Computed values

crystal; case; theory; remark; ¹⁷O C_Q [MHz]
a-InGaZnO4; "O atom (bonded to 2 In, 1 Ga and 1 Zn; 3.86 Å from the defect) at interstitial H (charge -1; as a hydroxyl; nearest metals Zn at 2.4 Å, Zn at 2.5 Å, In at 2.6 Å, Zn at 3.0 Å and Ga at 3.4 Å)"; HSE06 on r²SCAN geometries; "such values missed their lab check; a learned potential made the glass; metals trap two of the electrons, and in HSE06 such forms are almost never as stable as charge +1"; -2.10